DFT results

Calculations on Rh(C2H4)2(acac) adsorbed on Rh(111) precovered with 1.3 acac per nm² (1.57 nm² cell, acac: acetylacetonate) with RPBE//rev-vdW-DF2 (remark: the same calculation in rev-vdW-DF2 missed its lab check on clean surfaces) yield an adsorption energy, with more negative values meaning stronger binding of 1.06 eV.

With r²SCAN+rVV10, we obtain for an N atom (bonded to 2 C and Zr; one of 3 alike) of intact adsorbed Zr(NEtMe)4 on a-Al2O3 (7.2 OH/nm²) (adsorbed at an areal density of 0.45/nm²) (remark: one small patch, and a learned potential made the glass; the surface is metastable, as it has a lower form; at best metastable, as a reacted form is lower; a bond of the surface opens) a N–C bond length of 1.45 Å, a N–Zr bond length of 2.04 Å and a height above the topmost non-hydrogen atom of the adsorbate-free surface of 3.0 Å.